Simulation summary

compound	space group	system	functional	remark	result
ordered Cs0.75Rb0.25Br	Cmmm	-	MS1	-	computed band-gap energy 4.99 eV
RbCdIrBr4Cl2	C2	-	BLYP	-	heat of formation -1.05 eV per atom
Zr4Ta4Si3Ge	Amm2	-	r2SCAN	-	density 9.434 g/cm^3; average nearest-neighbor distance 2.754 Å; lattice constant a 5.445 Å; lattice constant b 5.445 Å; unit cell dimension c 14.79 Å; avg. distance from Ge to its 9 NNs 2.790 Å
Ti4AgZn	P4/mmm	-	vdW-DF-cx	-	DOS within ~0.4 eV of EF 0.847 states/eV per atom
Ti2InP	P6_3/mmc	-	r2SCAN	-	minimum optical phonon frequency ω_min at the Γ point (imaginary modes negative) 65.68 cm-1
CsCaP	P4/nmm	(001)-plane biaxial strain: +1%, cell clamped out of plane	PBEsol	without LO-TO splitting	maximum zone-center phonon frequency (no LO-TO splitting) 237 cm-1
antiperovskite Ti3InN	-	-	OFR2	-	cell volume per atom 14.5 Å³ per atom
SnSe2O6	P21/c	-1.2% biaxial strain in the (100) plane	PBEsol+D3	-	computed band-gap energy 3.39 eV
Ba2CdO3	Immm	-	HSE06	-	density 6.619 g/cm^3; average nearest-neighbor distance 2.502 Å; lattice constant a 3.656 Å; lattice constant b 5.361 Å; unit cell dimension c 11.14 Å; mean distance d_avg of the 6 nearest atoms from the Ba site 2.698 Å
Cu2ZnHfSe4	I-4	-	r²SCAN+SOC	-	electron effective mass m* 0.55 m0
Ta2W2Ag	I4/mmm	-	LDA	-	DOS within ~0.2 eV of EF 0.888 states/eV per atom
Sr2NbO4	I4/mmm	at 20 GPa	r2SCAN	-	computed band-gap energy 0.00 eV
Hg3SbS4	P-43m	-	PET-OMAD-S (machine-learned potential)	-	cell volume per atom 27.3 Å³ per atom
Ti4C3Si	Pmm2	-	PBEsol	-	minimum optical phonon frequency ω_min at the Γ point (imaginary modes negative) 117.6 cm-1
Mo3S2Se2Te2	P3m1	-	rVV10	without LO-TO splitting	maximum zone-center phonon frequency (no LO-TO splitting) 347 cm-1
CTiV	P-3m1	superlattice, 2/2 stacking	TM	-	cell volume per atom 11.8 Å³ per atom